First-principles data

crystal; space group; system; method; remark; result
layered hexagonal (held flat) GaN with Ca on 8.33% of the cation sites and Si on 8.33% of the cation sites; -; stress-free, one quasi-random Ga40Ca4Si4N48 cell; HSE06 on r²SCAN+rVV10 geometries; not checked against measurements; "valence band offset relative to the wurtzite phase (anion-aligned) 0.24 eV; CBO with respect to the wurtzite phase (anion-aligned, positive if higher than in wurtzite) -0.04 eV"
the gas-phase dissociation Ni(CO)3(PMe3) → Ni(CO)2(PMe3) + CO; -; -; r²SCAN-D4//ωB97X-D3(BJ); not checked against measurements; bond dissociation energy D_0 1.59 eV
amorphous Ga-Zn oxide (Ga:Zn = 5:1); -; "O atom (bonded to 3 Ga; to 2 Ga and 1 Zn without the defect; 2.08 Å from the defect) at an O vacancy (charge +2; the missing O was bonded to 2 Ga and 1 Zn; nearest metals Ga at 2.0 Å, Zn at 2.4 Å, Ga at 2.9 Å, Ga at 3.0 Å and Ga at 3.1 Å)"; DFT (r2SCAN); "not checked against measurements; a learned potential made the glass; includes a lasting rearrangement of the glass; without the cell's charged background, about 0.2 eV higher per unit of positive charge; with the core hole its sign may differ"; "initial-state contribution to the O 1s binding energy shift from the average over O atoms in the defect-free film 0.55 eV; O 1s binding energy shift without final-state effects, relative to the same atom in the absence of the defect 0.41 eV"
reaction Ru(CH3NC(CH3)NCH2)(Me-amd)(CO)2* → Ru(Me-amd)(CO)2* + CH3NC(CH3)NCH2* on Al-terminated RuAl(100); -; Me-amd: N,N'-dimethylacetamidinate; rev-vdW-DF2; this method puts whole depositions too far uphill; reaction energy E_rxn, non-interacting separate adsorbates -1.32 eV
amorphous SiO2 with 4.1 OH per nm²; -; "reaction O-H* + Ru(tmm)(CO)3 → O-Ru(CO)3(tmm·H)* (Ru(tmm)(CO)3 = tricarbonyl(trimethylenemethane)ruthenium) at a full inhibitor layer of methanesulfonic acid (bound by MeSO3H + OH* → CH3SO3* + H2O; 3.4 per nm²), less one molecule per cell,, 1.45 nm² cell, gas at 10 Pa"; transition-state theory on rev-vdW-DF2//r²SCAN+rVV10; "not checked against measurements; from a constrained structure, not a true saddle; one patch of a glass that a learned potential made; the slab has a lower form; with estimated vibrations"; "Arrhenius activation energy of the reaction from the adsorbed state at 250 °C 1.41 eV; common logarithm of the forward reaction rate coefficient (per second, from the adsorbed state) at 250 °C -1.7; lg(k_rev/s⁻¹), T = 250 °C 7.5; log10 of forward reaction events per site per second at 250 °C, disregarding the reverse reaction -8.9"
(010)-oriented 180° domain boundary in polar orthorhombic ZrO2, space group Pca2_1; -; with the tetragonal pattern reversed and the polar layers in register, which is locally Pbca, strained across the polar axis by 0% along a and -1.5% along b; HSE06 on r²SCAN+rVV10 geometries; not checked against measurements; "calculated electronic band gap (of a single domain, on the supercell's k-mesh) 5.5 eV; calculated electronic band gap (with the walls, on the supercell's k-mesh) 5.5 eV; upward shift of the valence band top from its single-domain position -0.01 eV; conduction band edge relative to a single domain's -0.05 eV"
an O vacancy near the interface of amorphous Al2O3 on amorphous SiO2; -; 0.6 Å into the amorphous Al2O3 from interface 1; TASK; "one site in one model; a metastable level in HSE06; a lower structure may be missing; the same calculation in HSE06 missed its lab check"; +2/+1 CTL referenced to the VBM of amorphous Al2O3 2.38 eV
GaN(0001)–Al2O3 interface structure; -; "O atom (bonded to 3 Al at 1.73 to 1.84 Å; 1.4 Å from the defect's centre; 3.6 Å into the amorphous Al2O3 from the interface at the Ga face (0001) of GaN) at an O vacancy (charge +2; 2.7 Å into the amorphous Al2O3 from the interface at the Ga face (0001) of GaN) in a stack"; HSE06 ΔSCF; "atoms' shifts narrowly missed their lab check; one small model of the interface; the glass has partly ordered; includes a wider rearrangement of the stack; atoms move off their sites"; EB − ⟨EB⟩ for O 1s (average taken inside the amorphous Al2O3 without the defect) 0.81 eV
CH3CH2CHC on Si-terminated C54-TiSi2(111); -; -; rev-vdW-DF2; this method missed its lab check; reaction energy of formation from gaseous CH4 and gaseous H2 3.31 eV
Sr2Pt2Cd; Immm; r2SCAN structure, axes a < b < c; DFT-PBEsol; -; Fermi velocity averaged over the Fermi surface 6.88 ×10⁵ m/s
clean α-Al2O3(0001) surface; -; "N atom (bonded to 2 C and Si, and to Al of the surface; one of 2 alike) of intact adsorbed SiMe2(NMe2)2, θ = 0.73 nm⁻²"; r²SCAN ΔSCF on r²SCAN+rVV10 geometries; "not checked against measurements; at best metastable, as a reacted form is lower"; "N 1s core-level shift with respect to N bound to 2 C and Si in gaseous bis(dimethylamino)dimethylsilane 1.63 eV; initial-state contribution to ΔEB(N 1s), referenced to the N site with one Si and 2 C neighbors in Si(CH3)2[N(CH3)2]2(g) 2.69 eV; N 1s core-level shift due to final-state relaxation (reference: nitrogen attached to 2 C and one Si in an isolated SiMe2(NMe2)2 molecule) -1.06 eV"
beta-Si3N4; P63/m; O on N's site next to Si on N's site, charge -1, C1 symmetry; HSE06 at r²SCAN's lattice; -; length of the shortest O–Si bond at the defect center 1.595 angstrom
Ir(111), with a quarter layer of O in fcc hollows (2×2); -; "surface Ir atom (bonded to H, O and 9 Ir; 1.2 Å below the adsorbate-free surface's top heavy atom; one of 2 alike) beside reacted trisilylamine (split into H4NSi3 (on Ir and O) and 5 × H (on Ir)), coverage 0.98 per nm²"; PBEsol ΔSCF on r²SCAN+rVV10 geometries; "its lab check passed, but had no case like this; other products may be lower"; "Ir 4f7/2 binding energy (referenced to the Fermi level, calibrated to one measured line) 60.70 eV; EB(Ir 4f7/2) − EB(substrate Ir 4f7/2) -0.10 eV"
single F adatom on the W(110) surface; -; -; r²SCAN+rVV10; not checked against measurements; adatom adsorption energy E_ads (gas-phase atom as zero, negative if bound) -4.999 eV
polar orthorhombic Hf0.5Zr0.5O2 (space group Pca2_1) with 3.12% of the cations replaced by Ga and 3.12% by Ta; -; zero pressure, one Hf15Zr15GaTaO64 SQS; hybrid DFT (HSE06); not checked against measurements; calculated electronic band gap (counting any defect levels) 5.4 eV
NH2/NH3-terminated AlN(0001), with NH2 on 3/4 and NH3 on 1/4 of the topmost Al atoms; -; reaction N-H* + MoF6 → N-MoF5* + HF, slab cell with a surface area of 1.00 nm²; rev-vdW-DF2//r²SCAN+rVV10; "not checked against measurements; other bonds change too; the polar slab has an unscreened field"; "final-state energy with products adsorbed, relative to reactants at infinite separation -1.35 eV; E(separated products) − E(separated reactants) -0.79 eV; byproduct desorption energy, E_des 0.56 eV"